Simulation summary

(1 0 0)-oriented Cu$_{2}$SiS$_{3}$ surface (space group #36), 10.8 Å slab by HSE06 hybrid DFT → surface energy γ 0.16 J/m2
NbRuP (space group Pnma), (001) surface, 14.3 Å film by r2SCAN meta-GGA → work function 3.96 eV
(0 1 0)-oriented RuTa$_{2}$Sc surface (space group #71), 9.0 Å slab by HSE06 hybrid DFT → DOS near E$_{F}$ (about ±0.2 eV) 0.662 states/eV per atom
Ba3SrCa4Bi4S2 (space group Amm2) by r2SCAN meta-GGA → alloy formation enthalpy from the I4/mmm parent compounds Sr$_{2}$Ca$_{2}$Bi$_{2}$S and Ba$_{2}$Ca$_{2}$Bi$_{2}$S 2.237 meV atom⁻¹
(11-20)-oriented YLaP$_{2}$ surface (space group #166), 10.2 Å slab by vdW-DF-C09 → work function 3.36 eV
Mn$_{2}$TaHf (space group #123) by MACE-MPA-0 (machine-learned potential) → min. optical phonon freq. at Γ (imag. as negative) 89.38 1/cm
InPdPtY (space group #216) by rVV10 → DOS near E$_{F}$ (about ±0.2 eV) 0.486 states/eV per atom, average v$_{F}$ 6.977 10⁵ m/s
GaAu$_{2}$Mg$_{3}$Ca$_{2}$ (space group #8) by DFT (PBEsol) → volume 22.2 A^3/atom
ScRbTe$_{2}$ (space group #194) by MACE-MPA-0+D3(BJ) (machine-learned potential) (remark: without LO-TO splitting) → maximum zone-center phonon frequency (no LO-TO splitting) 238 1/cm
SrCaNF (space group R3m), (11-20) surface, 10.8 Å film by r²SCAN-L → ionisation energy 2.64 eV
(1 1 0)-oriented TiWO$_{4}$ surface (space group #109), 4.7 Å slab by DFT (PBEsol) → work function 4.92 eV
(1 0 1)-oriented Ag$_{2}$Pt$_{3}$ surface (space group #139), 8.3 Å slab by DFT-LDA → work function 5.26 eV
Li6CoO4 (space group P42/nmc), Na substituting for Li (site 2 of 2), 1 in 24 by DFT (PBEsol) → total spin magnetic moment of the cell 12 μ_B, largest single-site spin moment (m$_{max}$) 2.331 μ_B
Ta$_{2}$ZrC (space group #65) by DFT (PBEsol) (remark: without LO-TO splitting) → maximum zone-center phonon frequency (no LO-TO splitting) 748 1/cm
(11-20)-oriented AlCu$_{2}$Co surface (space group #160), 6.5 Å slab by DFT (PBEsol) → ⟨d$_{NN}$⟩ 2.398 Å, film thickness t from the outermost nuclear positions 5.690 Å, separation of the closest pair of atoms 2.293 Å
Cs2Po5 (space group C2/m) by HSE06 hybrid DFT (remark: doubtful: it includes the strain energy of another functional's geometry) → formation energy from the elements -0.58 eV/atom
TaVFe2P2 (space group Pmn21) by HSE03 → calculated band-gap energy 0.00 eV
Pb$_{4}$CaS$_{5}$ (space group #87), neutral lead interstitial (Pb$_\text{i}$), simulation box of 30 atoms by r2SCAN meta-GGA → maximum displacement of a host atom from its unrelaxed position 1.326 Å
Sr$_{10}$Si$_{10}$O (space group #12) by r²SCAN+D4+SOC → DOS near E$_{F}$ (about ±0.4 eV) 0.285 states/eV per atom
InGa5P4As2 (space group C222), S substituting for As, 1 in 4 by DFT (PBEsol) → ΔE$_{sub}$ 0.23 eV
InCu$_{2}$Au$_{3}$ (space group #65) by TASK → calculated band-gap energy 0.00 eV
NbTlNa$_{2}$O$_{4}$ (space group #121) by MACE-MPA-0 (machine-learned potential) (remark: doubtful: it relaxed to a cell whose proportions differ from the given one's by over 8%) → formation energy from the elements -2.06 eV/atom
Rh$_{3}$Y$_{2}$Si (space group #166), neutral yttrium vacancy defect (VY), simulation box of 24 atoms by r2SCAN meta-GGA → DOS near E$_{F}$ (about ±0.4 eV) 0.509 states/eV per atom
2H-tungsten diselenide, tungsten-site germanium (GeW), 1 out of 18 by HSE06+D3(BJ) → ΔE$_{sub}$ 4.52 eV
W2NCl8 (space group P-1), C substituting for N, 1 in 4 by r2SCAN meta-GGA → DOS near E$_{F}$ (about ±0.4 eV) 0.416 states/eV per atom
(1 0 0)-oriented CeSrI$_{4}$ surface (space group #15), 4.2 Å slab by DFT (PBEsol) → net magnetization 0.33 μ_B/atom
CuPt$_{8}$ (space group #139) by r2SCAN meta-GGA → DOS near E$_{F}$ (about ±0.4 eV) 1.226 states/eV per atom
Tl$_{2}$Rb$_{3}$CsCl$_{10}$ (space group #25) by HSE06 hybrid DFT → calculated band-gap energy 3.46 eV
PdMg$_{7}$C$_{4}$ (space group #227), large pair separation by DFT (PBEsol) (remark: doubtful) → pair interaction energy E$_{int}$ (negative values indicate attraction) -0.876 eV
(11-20)-oriented RbCsO surface (space group #160), 10.3 Å slab by r2SCAN meta-GGA → CBM depth below vacuum 1.12 eV
ZnCoRhTa (space group #216) by r2SCAN meta-GGA (remark: doubtful: it includes the strain energy of another functional's geometry) → formation energy from the elements -0.39 eV/atom
Al5InP2As3Sb (space group Pmm2) by DFT (PBEsol) → compression modulus 70 GPa